Simulation summary

| crystal | symmetry | case | theory | remark | result | observed |
|---|---|---|---|---|---|---|
| the reaction PF2O* → PF2* + O* on Ru(0001) | - | - | RPBE//rev-vdW-DF2 | - | activation energy from the adsorbed reactant 1.21 eV | - |
| titanium (01$\bar{1}$6) | P6$_{3}$/mmc, hexagonal | unreconstructed, vicinal to (0001) | RPBE on rescaled PBEsol geometries | not checked against measurements | E$_{vac}$ − E$_{F}$ 3.71 eV | Ti (hcp, P63/mmc): work function 4.33 eV |
| elementary step H$_{2}$O* → OH* + H* on the Si-terminated (111) surface of CoSi$_{2}$ at a preadsorbed Si coverage of 16.1 nm⁻² | - | 1.12 nm² cell | harmonic transition-state theory on r²SCAN+rVV10//rev-vdW-DF2 | the same calculation in rev-vdW-DF2 missed its lab check on clean surfaces' barriers | log10(k$_{f}$/s⁻¹) at 200 °C 10.4; log10(k$_{f}$/s⁻¹) at 300 °C 10.4; log10(k$_{f}$/s⁻¹) at 400 °C 10.4; log10 k$_{b}$ (s⁻¹ per site, unit coverages) at 300 °C -2.1; common logarithm of the reaction probability per molecule striking the surface from the gas at 300 °C -2.0 | - |
| reaction WH2Cp2* → WHCp2* + H* on W(110) | - | - | harmonic transition-state theory on optB88-vdW//rev-vdW-DF2 | the same calculation in rev-vdW-DF2 missed its lab check on barriers; the barrier may be far too high, as the path may not begin at the reactant's lowest pose; it probably has a faster way to split | log10(k$_{f}$/s⁻¹) at 200 °C 7.9; log10(k$_{f}$/s⁻¹) at 300 °C 8.9; log10(k$_{f}$/s⁻¹) at 400 °C 9.6; log10 k$_{b}$ (s⁻¹ per site, unit coverages) at 300 °C 7.2; common logarithm of the reaction probability per molecule striking the surface from the gas at 300 °C 0.0 | - |
| C$_{2}$H$_{4}$* dissociation to 2 CH$_{2}$* on the Co/Si termination of CoSi(100) | - | - | r²SCAN+rVV10//rev-vdW-DF2 | the same calculation in rev-vdW-DF2 missed its lab check; the slab's lower magnetic state isn't used | activation energy from the adsorbed reactant 1.10 eV; E$_{TS}$ relative to the gas-phase reactant -0.37 eV | - |
| TiN(100) (clean surface) | - | surface Ti atom (bonded to 5 N, and to C of the adsorbate; 0.1 Å below the adsorbate-free surface's top heavy atom) beside reacted SiMe3Cl (split into C3H9Si (on N and Ti) and Cl (on Ti)), coverage 0.86 per nm² | r²SCAN ΔSCF on r²SCAN+rVV10 geometries | its lab check passed, but had no case like this; its calibration, in a metal, may not carry over; other products may be lower | binding energy of the Ti 2p3/2 photoemission line (zero at the Fermi level, calibrated using one measured line) 454.70 eV | - |
| the gas-phase reaction Ru(EtCp)2 + SiH(NH2)3 → RuH(EtCp) + Si(NH2)3(cyclo[C(CH2CH3)CHCHCHCH]) | - | second reactant: a molecular model of a hydride on nitride; surface modeled: silicon nitride | transition-state theory with Eckart tunneling on PW6B95-D3(BJ)//ωB97X-D3(BJ) | not checked against measurements; in ωB97M-V at 300 °C it's limited by the products' separation, so only an upper bound; another of the model's groups binds in the highest saddle, which may lie too low | log10 of the high-pressure-limit rate constant (cm³ molecule⁻¹ s⁻¹) at 100 °C -58.3; log10 of the high-pressure-limit rate constant (cm³ molecule⁻¹ s⁻¹) at 200 °C -47.5; log10 of the high-pressure-limit rate constant (cm³ molecule⁻¹ s⁻¹) at 300 °C -40.4; log10 of the high-pressure-limit rate constant (cm³ molecule⁻¹ s⁻¹) at 400 °C -35.4 | - |
| gas-phase dissociation SnCl3(dmae) → SnCl2(dmae) + Cl | - | dmae: 2-dimethylaminoethoxo | ωB97M-V//ωB97X-D3(BJ) | not checked against measurements | ΔE$_{diss}$(0 K) 3.62 eV | - |
| amorphous In-Ga-Zn oxide (In:Ga:Zn = 1:3:2) | - | Ga atom (bonded to 4 O at 1.81 to 1.87 Å), defect-free, quenched sample 3 | HSE06 on r²SCAN geometries | such values missed their lab check; a learned potential made the glass | ⁷¹Ga C_Q -20.5 MHz | - |
| gaseous As(vinyl) | - | name: vinylarsenic | ωB97X-D3(BJ) | - | distance from the arsenic centre to a ligand carbon atom 1.900 Å | - |
| the gas-phase reaction Ru(EtCp)2 → Ru(cyclo[C(CH2)CHCHCHCH])(EtCp) + CH3 | - | - | a collision-limit estimate on PBE0-D3(BJ) with Lindemann falloff | not checked against measurements | log k upper limit (base 10, k in s⁻¹) at 300 °C and 100 Pa N$_{2}$ -10.4 | - |
| dissociation of adsorbed Al(CH$_{2}$CHCH$_{2}$)Cl into adsorbed Al(CH$_{2}$CHCH$_{2}$) and Cl on the Al/Ni-terminated NiAl(110) surface | - | - | rev-vdW-DF2 | this method missed its lab check | activation energy from the adsorbed reactant 0.67 eV | - |
| aqueous cleavage of the Si-Si bond of SiH3-SiH3 (a cluster model of silicon) by water (helped by NH3) | - | 3 further explicit waters, etchant at 1 mol/L, associative path | ωB97M-V/SMD//B3LYP-D4 | this method missed its lab check | electronic energy of the product complex relative to the isolated reactants -95.6 kJ/mol | - |
| splitting of chemisorbed HCO into adsorbed CO and a hydrogen adatom on Si-terminated NiSi$_{2}$(111) | - | - | harmonic transition-state theory on RPBE//rev-vdW-DF2 | - | log10(k$_{f}$/s⁻¹) at 200 °C 8.8; log10(k$_{f}$/s⁻¹) at 300 °C 9.8; log10(k$_{f}$/s⁻¹) at 400 °C 10.6; log10 k$_{b}$ (s⁻¹ per site, unit coverages) at 300 °C 9.3 | - |
| In-Ga-Zn oxide (amorphous, 1:2:1 metal atomic ratio) | - | Ga atom (bonded to 5 O at 1.85 to 2.09 Å) (the lower in coupling of 2 such), defect-free, quenched sample 2 | r2SCAN | such values missed their lab check; a learned potential made the glass | ⁷¹Ga C_Q -15.1 MHz; electric-field-gradient (EFG) asymmetry η 0.12 | - |
| AlH$_{3}$(N(CH$_{3}$)$_{3}$) on CoAl(110), mixed Al/Co termination | - | - | detailed balance with unit sticking on RPBE//rev-vdW-DF2 | the same calculation in rev-vdW-DF2 missed its lab check on binding energies | log10 of the thermal desorption rate constant k$_{des}$ in s⁻¹ at 200 °C -8.6; log10 of the thermal desorption rate constant k$_{des}$ in s⁻¹ at 300 °C -4.1; log10 of the thermal desorption rate constant k$_{des}$ in s⁻¹ at 400 °C -1.0 | - |
| bond scission in a free YH$_{2}$(OH) molecule to form YH$_{2}$ and OH | - | - | r²SCAN-D4//ωB97X-D3(BJ) | not checked against measurements | ΔE$_{diss}$(0 K) 5.45 eV | - |
| slab model of the orthorhombic Pca21 HfO$_{2}$ (101) surface (free-standing, 8 cation layers) | - | polar axis c, in-plane lattice relaxed, with areas as cut, with 1 × (OH⁻ added on the positive face and H⁺ added on the negative face) per 36 Å² cell | r²SCAN+rVV10 | not checked against measurements | effective coordination number (ECoN) of cation layer 7 from the positive polar face 6.3; effective coordination number (ECoN) of cation layer 8 from the positive polar face 5.2 | - |
| wurtzite Al0.67Sc0.33N with Ca on 4.17% of the cation sites and Si on 4.17% of the cation sites | - | stress-free, one quasi-random Al28Sc16Si2Ca2N48 cell | r²SCAN+rVV10 | - | mass density ρ 3.372 g cm⁻³; effective frequency of polar phonons polarised perpendicular to c 595 cm^-1; effective polar phonon frequency along c 493 cm^-1 | - |
| ruthenium monosilicide | Pm$\bar{3}$m, cubic | free-standing 0.47 nm diameter [100] nanowire, 4 atoms per repeat, as Ru2Si2, 300 K, current along the wire | RPBE on rescaled r²SCAN geometries | not checked against measurements | ballistic conductance at E − E$_{F}$ = -0.2 eV 2.63 G₀; ballistic conductance at E − E$_{F}$ = -0.1 eV 3.01 G₀; ballistic conductance at E − E$_{F}$ = +0.1 eV 3.04 G₀; ballistic conductance at E − E$_{F}$ = +0.2 eV 3.88 G₀ | - |
| bimolecular surface reaction of MoO$_{2}$Br$_{2}$ and BH$_{2}$ adsorbates to MoO$_{2}$Br and BH$_{2}$Br adsorbates on the (321) face of molybdenum | - | - | rev-vdW-DF2 | this method puts whole depositions too far uphill | surface reaction energy ΔE, each adsorbate in its own cell 0.90 eV | - |
| transition state for the gas-phase protolysis reaction AlF$_{3}$ + HCOOH → Al(HCOO)F$_{2}$ + HF | - | singlet path | ωB97X-D3(BJ) | - | length of the forming H–F bond 0.96 Å; Mayer bond order of the forming H-F bond 0.85 | - |
| 4H-silicon carbide | - | titanium atom occupying a silicon lattice site, on the quasi-cubic site of Si, net spin 0 μB at charge 0 and 1 μB at charge -1 | DD-r²SCAN | such values missed their lab check | vertical photoionization energy for electron emission from charge state -1 0.76 eV; E$_{em}$ for hole capture at q = -1 (vertical, if radiative) 2.74 eV | - |
| W(CH$_{3}$)$_{6}$* → W(CH$_{3}$)$_{5}$* + CH$_{3}$* on Si-terminated tetragonal WSi$_{2}$(112) | - | - | r²SCAN+rVV10//rev-vdW-DF2 | the same calculation in rev-vdW-DF2 missed its lab check | activation energy from the adsorbed reactant 0.05 eV; E$_{TS}$ relative to the gas-phase reactant -0.55 eV | - |
| H_O substitution in the TaN(001)/amorphous HfO$_{2}$/TaN(001) sandwich | - | 1.7 Å from the electrode's outer plane at interface 1, at a site bonded to 3 Hf + 1 Ta, 8.0×10¹³ per cm² | HSE06 | one site in one model; only its sign was checked against measurements | electron barrier shift (positive for an increase in effective work function) -0.18 eV | - |
| one Ni atom on suspended single-layer 1H-MoS$_{2}$ containing one Mo vacancy | - | - | HSE06+rVV10 on r²SCAN+rVV10 geometries | the same calculation in r2SCAN+rVV10 missed its lab check | binding strength at the deepest site, measured from the isolated atom (positive if bound) 7.20 eV; transition-state energy relative to the isolated atom, for passage through the sheet -7.10 eV; ΔE at the most stable site, relative to an adatom on the defect-free sheet -4.89 eV; ΔE$_{TS}$ for passing through the sheet (ref. adatom on pristine sheet) -4.79 eV | - |
| monoclinic ZrO2 | P21/c | C on O's site next to a vacancy of O, charge +1, spin 1/2, on the O site with 4 Zr at a mean 2.21 Å and the O site with 3 Zr at a mean 2.09 Å, about C1 symmetry, nucleus: Zr with 6 O at 2.07 to 2.24 Å and 1 C at 2.38 Å, 2.38 Å from the atom with the most spin | r²SCAN on HSE06 geometries | this charge is never the stable one; the isotropic part lacks core polarization; in a test radical the isotropic part was over 25% off the all-electron value | axial hyperfine parameter b of ⁹¹Zr (defined by A∥ = a + 2b) -12.6 MHz | - |
| gas-phase electron-impact dissociative ionization e + SiHFI$_{2}$ → SiHI$_{2}$⁺ + F + 2e | - | - | B2GP-PLYP-D3(BJ)//ωB97X-D3(BJ) | not checked against measurements | thermochemical onset at 0 K 13.55 eV | - |
| amorphous Ga-Zn oxide (Ga:Zn = 2:1) | - | O atom (bonded to 2 Ga and 1 Zn; 3.37 Å from the defect) at interstitial H (charge -1; as a hydroxyl; nearest metals Ga at 2.4 Å, Zn at 2.4 Å, Ga at 2.7 Å, Ga at 2.9 Å and Ga at 2.9 Å) | HSE06 on r²SCAN geometries | such values missed their lab check; a learned potential made the glass; metals trap two of the electrons, and in HSE06 such forms are almost never as stable as charge +1; includes a lasting rearrangement of the glass | ¹⁷O QCC (C_Q) 6.04 MHz | - |
| Cr(CO)$_{6}$ on the bare (010) surface of orthorhombic NiSi (Pnma, b the shortest lattice parameter) | - | coverage 0.89 per nm², intact | r²SCAN+rVV10 | the thin slab distorts; the surface is metastable, as it has a lower form; at best metastable, as a reacted form is lower in r2SCAN+rVV10 | net QTAIM charge of the adsorbate -1.79 e; adsorbate-induced work function change 0.42 eV | - |
| interstitial H near the interface of pseudomorphic Si0.75Ge0.25 on Si(001) | - | 4.1 Å into the Si0.75Ge0.25 from interface 1, bonded to 1 Ge + 1 Si at charge +1, bonded to 1 Si at charge -1 | HSE06 | one site in one model | total spin moment in charge state +1 0.00 Bohr magnetons; nearest-neighbor distance of the H atom, to Si, charge state +1 1.56 Å; IAO atomic charge of H for the defect in charge state +1 -0.12 e | - |
| gas-phase reaction InH2Et → InH3 + C2H4 | - | - | PBE0-D3(BJ) | - | imaginary frequency of the transition state (absolute value) 889 cm^-1; internuclear distance of the partially broken C-H bond in the activated complex 1.684 Å; internuclear distance of the partially broken In-C bond in the activated complex 2.378 Å; r‡(In···H), forming 1.858 Å | - |